Within r2SCAN, Mn at an interstitial site (Mn_i) in ordered Ga0.75Al0.25P (P-43m, #215) (chemically ordered alloy) is found to have a net atomic charge of Mn from Bader analysis, defect charge state +2 of 0.95 e, a net atomic charge of Mn from Bader analysis, defect charge state +1 of 0.74 e and a net atomic charge of Mn from Bader analysis, defect charge state 0 of 0.61 e.
Mn incorporated on the Al sublattice (Mn_Al) in CuAu-ordered Ga0.5Al0.5As (P-4m2, #115) (chemically ordered alloy) was studied in r2SCAN, where its net atomic charge of Mn from Bader analysis, defect charge state +1 equals 0.93 e, its net atomic charge of Mn from Bader analysis, defect charge state 0 equals 0.94 e and its net atomic charge of Mn from Bader analysis, defect charge state -1 equals 0.94 e.
Mn incorporated on the Ba sublattice (Mn_Ba) in tetragonal BaTiO3 was studied in r2SCAN (remark: the perfect host is probably unstable at 0 K), where its net atomic charge of Mn from Bader analysis, defect charge state +2 equals 1.82 e and its net atomic charge of Mn from Bader analysis, defect charge state +1 equals 1.71 e.
Mn at an interstitial site (Mn_i) in beta-MoSi2 was studied in r2SCAN (remark: may be far off, from a poor partition), where its net atomic charge of Mn from Bader analysis, defect charge state -1 equals -1.51 e and its net atomic charge of Mn from Bader analysis, defect charge state -2 equals -1.68 e.
Within r2SCAN, Mn at an interstitial site (Mn_i) in zinc-blende CdS (F-43m, #216) is found to have a net atomic charge of Mn from Bader analysis, defect charge state +2 of 1.17 e.